Computed values

MoTl₆ (space group Fm3̄m) by vdW-DF (remark: doubtful: it includes the strain energy of another functional's geometry) => formation energy from the elements 0.7 eV atom⁻¹